- V2Pd3 [Cmcm, orthorhombic], (001) surface, d_slab = 4.3 Å: MS-B86bl calculated band-gap energy 0.00 eV
- Hf4ZnC2Sb [P-6m2, hexagonal]: r²SCAN unit-cell parameter a 3.324 angstrom, c 13.98 angstrom
- BaIrSbO6 [P312, trigonal]: r2SCAN+D3(BJ) calculated band-gap energy 0.34 eV
- Sr2Pd3CuZn4 [P-4m2, tetragonal], Al on the Zn site (site 1 of 3), Al doping level: 12.5%: v2-sregTM DOS within ~0.4 eV of E_F 0.444 states/eV per atom
- VRh3 [P63/mmc, hexagonal], (0001) surface, d_slab = 10.7 Å: r²SCAN DOS within ~0.2 eV of E_F 1.093 states/eV per atom
- CaMg8Al4 [C2/m, monoclinic], neutral O interstitial, 26-atom supercell: r²SCAN displacement d_max of the most displaced host atom 0.138 angstrom
- Ta3NbSe8 [R3m, rhombohedral]: TM (remark: doubtful: the cells may differ in a second way, such as a distortion that only some of them made, so their differences needn't come from the stated change) DOS within ~0.4 eV of E_F 0.629 states/eV per atom
- Pd2In [C2/m, monoclinic], (110) surface, d_slab = 7.4 Å: BLYP work function φ 3.87 eV
- LaC8 [P6/mmm, hexagonal], (10-11) surface, d_slab = 9.5 Å: PBEsol γ_surf 1.75 J/m2
- Ba2In7Al [C222, orthorhombic], Hg on the In site (site 1 of 5), 1 out of 21: PBEsol DOS within ~0.4 eV of E_F 0.304 states/eV per atom
- ScFeCo2Sb2 [Pmn21, orthorhombic], (100) surface, d_slab = 8.3 Å: LDA (remark: doubtful: it includes the strain energy of another functional's geometry) γ_surf 1.85 J/m2
- HgTl2SnI4 [C2/m, monoclinic]: PBEsol B_0 17 GPa